Computed values

CuInP2S6-type monolayer of AgBiP2Se6 in its polar form, the polar form is taken with its dipole pointing up, doped by two symmetric gates, carriers at 300 K, atoms held fixed by DFT (LDA) (remark: not checked against measurements; rough if the carriers fill a light pocket) => Fermi level relative to the valence band maximum at a hole density of 10×10¹³ cm⁻² -28 meV, Fermi level relative to the valence band maximum at a hole density of 3×10¹³ cm⁻² 19 meV, Fermi level relative to the valence band maximum at a hole density of 1×10¹³ cm⁻² 52 meV, Fermi level position with respect to the CBM for 1×10¹³ electrons/cm² 102 meV, Fermi level position with respect to the CBM for 3×10¹³ electrons/cm² 157 meV
CuInP2S6-type monolayer of CuGaP2Se6 in its polar form, the polar form is taken with its dipole pointing up, doped by two symmetric gates, carriers at 300 K, atoms held fixed by DFT-PBEsol (remark: not checked against measurements; rough if the carriers fill a light pocket) => Fermi level relative to the valence band maximum at a hole density of 10×10¹³ cm⁻² -109 meV, Fermi level relative to the valence band maximum at a hole density of 3×10¹³ cm⁻² -38 meV, Fermi level relative to the valence band maximum at a hole density of 1×10¹³ cm⁻² 3 meV, Fermi level position with respect to the CBM for 1×10¹³ electrons/cm² 149 meV, Fermi level position with respect to the CBM for 3×10¹³ electrons/cm² 352 meV